DFT results

Calculations on a (10-10)-oriented slab of MoC (approximately 8 Å thick, with As on the outermost C sites) with GGA-PBE yield a density of states within about 0.2 eV of the Fermi level of 0.727 states/eV per atom.
With r²SCAN+SOC, we obtain for a (110)-oriented ordered Hf0.5Zr0.5C surface (P4/mmm) (9.4 Å thick film) a density of states within about 0.2 eV of the Fermi level of 0.124 states/eV per atom.
With DFT-LDA, we obtain for a (110)-oriented ordered TiGa0.5Al0.5 surface (Pmmm) (9.3 Å thick film) a density of states within about 0.2 eV of the Fermi level of 1.157 states/eV per atom.
Calculations on Ta2AsP (Imm2) with GGA-PBE yield a density of states within about 0.2 eV of the Fermi level of 0.139 states/eV per atom.
Calculations on a (010)-oriented MnFe3 surface (Cmmm) (5.9 Å thick film) with GGA-PBEsol (remark: doubtful) yield a density of states within about 0.2 eV of the Fermi level of 1.240 states/eV per atom, a spin polarisation near the Fermi level of -10.28 % and a largest spin moment on one atom of 2.506 μB.
With PBE+rVV10L, we obtain for α-LaC2 a density of states within about 0.2 eV of the Fermi level of 0.334 states/eV per atom and a mean Fermi velocity of 7.357 10⁵ m/s.
Calculations on a (110)-oriented LuAu2In surface (Fm-3m) (4.9 Å thick film) with r²SCAN yield a density of states within about 0.2 eV of the Fermi level of 0.541 states/eV per atom.
Calculations on a (100)-oriented ZrTi5N6 surface (C2/m) (12.8 Å thick film) with vdW-DF-C09 yield a density of states within about 0.2 eV of the Fermi level of 0.411 states/eV per atom.